orthorhombic Sn₂MoWO₈ (space group Imm2), 1/1 superlattice; r²SCAN; mean separation ⟨d⟩ between tungsten and its 6 closest neighbors: 2.000 Å